Computed values

Crystal  Space group  Functional  Mean separation ⟨d⟩ between tantalum and its 10 closest neighbors [Å]
monoclinic TaWGeSi3  Cm, no. 8  DFT-r2SCAN  2.694